First-principles data

PET-OMat-S (machine-learned potential) run on Mo1 S4 Se4 Sn3 [P3m1] (remark: doubtful: it includes the strain energy of another functional's geometry) finished: E_f = -0.31 eV/atom
vdW-DF3-opt2 run on Sc2VPO8 [I-4m2] finished: electron band mass = 1.55 m0
HISS run on H1 O2 Sm1 [P2_1/m] finished: magnetic moment = 1.25 μB/atom
PBEsol run on Au3 Ni4 [C2/m], AFM stacking of FM (010) layers finished: mean density of states in a window of roughly ±0.4 eV centred on EF = 1.911 states/eV per atom, maximum spin magnetic moment on a single atom = 0.071 Bohr magnetons, total energy relative to the FM-initialised calculation = 11.02 meV per Ni atom
r²SCAN+rVV10 run on TiSn2Pt2Se10 [P3m1] finished: volume per atom = 23.5 Å³ per atom
WC run on W2IrPtNi2 [P4mm] (remark: doubtful: it includes the strain energy of another functional's geometry) finished: E_f = -0.04 eV/atom
SevenNet-l3i5 (machine-learned potential) run on In3 N1 P2 [P3m1], -1.6% isotropic strain within the (0001) plane finished: volume per atom = 21.9 Å³ per atom
PET-OMat-S (machine-learned potential) run on Hf4 In1 Pt4 Sb2 Tl1 [I-4] finished: volume per atom = 21.7 Å³ per atom
r2SCAN run on CuYS2 [P-4m2] finished: optical transition energy (median) = 5.170 eV
HSE06 run on Ba1 Ca1 H1 N1 [P6_3mc], +2.4% [0001] uniaxial strain, lateral dimensions fixed (remark: doubtful: two programs disagree under PBEsol) finished: electron band mass = 2.49 m0
optB88-vdW run on Pd3FePt4 [P4/mmm] (remark: doubtful: it includes the strain energy of another functional's geometry) finished: E_f = -0.10 eV/atom
HSE06 run on ordered AlP0.2As0.6Sb0.2 [Imm2], Imm2 ordering, 40% unlike pairs finished: calculated band gap = 1.66 eV